First-principles data

Formula, Symmetry, Theory, Calculated smallest direct gap [eV]
Pb3Hf2O7, "I4/mmm, tetragonal", HSE06, 3.054